Simulation summary

## amorphous In-Zn-O with In:Zn = 1:3, O atom (bonded to 1 In and 4 Zn; 3.04 Å from the defect) at an O vacancy (charge +2; the missing O was bonded to 1 In and 3 Zn; nearest metals Zn at 2.0 Å, Zn at 2.3 Å, In at 2.6 Å, Zn at 2.7 Å and Zn at 3.3 Å)
r²SCAN results
remark: such values missed their lab check; a learned potential made the glass
oxygen-17 quadrupolar coupling C_Q: 1.14 MHz
electric-field-gradient (EFG) asymmetry η: 0.72

## low-density amorphous structure of InGaZnO4 at 5.53 grams per cubic centimetre, O atom (bonded to 3 In; to 2 In and 1 Ga without the defect; 2.72 Å from the defect) at interstitial H (charge -1; as a hydroxyl; nearest metals Ga at 2.3 Å, Ga at 2.4 Å, Ga at 3.0 Å, Ga at 3.0 Å and Ga at 3.1 Å)
HSE06 on r2SCAN geometries results
remark: such values missed their lab check; a learned potential made the glass; metals trap two of the electrons, and in HSE06 such forms are almost never as stable as charge +1; includes a lasting rearrangement of the glass
oxygen-17 quadrupolar coupling C_Q: -5.64 MHz